DFT (r2SCAN) run on Sr5Ga2Sn in Fmmm, neutral Ga vacancy, 32-atom cell, from the pure elements finished: formation energy = 1.4 eV
r2SCAN+SOC run on SrYGa in P4/nmm, neutral H interstitial, 24-atom cell, from the pure elements (remark: doubtful: it includes the strain energy of another functional's geometry) finished: formation energy = -0.4 eV
r2SCAN+SOC run on Pd4Zr3P4 in #71, neutral native P interstitial, relative to the pure elements, supercell of 33 atoms (remark: doubtful: it includes the strain energy of another functional's geometry) finished: formation energy = 1.5 eV
hybrid DFT (HSE06) run on Sc3O in P63/mcm, neutral O vacancy, 24-atom cell, O-rich (remark: doubtful: it includes the strain energy of another functional's geometry) finished: formation energy = 6.2 eV
DFT (r2SCAN) run on Al2CuRh3 in #123, neutral Al vacancy defect, relative to the pure elements, supercell of 24 atoms finished: formation energy = 4.3 eV
AM05 run on ScHfSb in P4/nmm, neutral Sc interstitial, 24-atom cell, from the pure elements (remark: doubtful: it includes the strain energy of another functional's geometry) finished: formation energy = 2.6 eV
PET-MAD-S 1.6 (machine-learned potential) run on RuZr2Ge2 in #127, neutral Zr-on-Ru antisite defect, relative to the pure elements, supercell of 30 atoms finished: formation energy = 0.4 eV
SevenNet-0 (machine-learned potential) run on Fe7Rh in Im-3m, neutral Rh vacancy, 32-atom cell, Rh-rich finished: formation energy = 2.8 eV